DFT results

r2SCAN+U predicts that Ni11O12 (P3112) (temperature: 300) has a four-phonon contribution to the total scattering rate of heat-carrying phonons at 300 K (BTE, r2SCAN+U) of 3.2 % and a thermal-conductivity-weighted median phonon mean free path Λ50 at 300 K (Boltzmann transport, r2SCAN with Hubbard U) of 41.9 nm.
r2SCAN+U gives RbCoMnO4 (No. 11) (temperature: 300) a four-phonon contribution to the total scattering rate of heat-carrying phonons at 300 K (BTE, r2SCAN+U) of 7.0 % and a thermal-conductivity-weighted median phonon mean free path Λ50 at 300 K (Boltzmann transport, r2SCAN with Hubbard U) of 28.6 nm.
r2SCAN+U predicts that Pt2TiO6 (No. 60) has a four-phonon contribution to the total scattering rate of heat-carrying phonons at 300 K (BTE, r2SCAN+U) of 2.9 % and a ratio of lattice thermal conductivity to linear thermal expansion coefficient at 300 K (r2SCAN+U) of 4.97 MW/m.
r2SCAN+U predicts that cupric oxide (No. 84) (temperature: 300) has a four-phonon contribution to the total scattering rate of heat-carrying phonons at 300 K (BTE, r2SCAN+U) of 3.9 %, a thermal-conductivity-weighted median phonon mean free path Λ50 at 300 K (Boltzmann transport, r2SCAN with Hubbard U) of 106.3 nm and a relative increase in r²SCAN+U κph at T = 300 K with isotope scattering switched off of 2.4 %.
r2SCAN+U+rVV10 gives Ca5MnCl12 (No. 12) a four-phonon contribution to the total scattering rate of heat-carrying phonons at 300 K (BTE, r2SCAN+U) of 18.0 % and a thermal-conductivity-weighted median phonon mean free path Λ50 at 300 K (Boltzmann transport, r2SCAN with Hubbard U) of 10.9 nm.
r2SCAN+U+rVV10 predicts that WMoF6 (R-3) (temperature: 300) has a four-phonon contribution to the total scattering rate of heat-carrying phonons at 300 K (BTE, r2SCAN+U) of 12.8 % and a thermal-conductivity-weighted median phonon mean free path Λ50 at 300 K (Boltzmann transport, r2SCAN with Hubbard U) of 17.2 nm.
r2SCAN+U gives MoO(OH) (No. 31) (temperature: 300) a four-phonon contribution to the total scattering rate of heat-carrying phonons at 300 K (BTE, r2SCAN+U) of 5.0 % and a thermal-conductivity-weighted median phonon mean free path Λ50 at 300 K (Boltzmann transport, r2SCAN with Hubbard U) of 81.9 nm.
r2SCAN+U gives Pr2Cu2O5 (No. 55) (temperature: 300) a four-phonon contribution to the total scattering rate of heat-carrying phonons at 300 K (BTE, r2SCAN+U) of 6.7 % and a thermal-conductivity-weighted median phonon mean free path Λ50 at 300 K (Boltzmann transport, r2SCAN with Hubbard U) of 16.6 nm.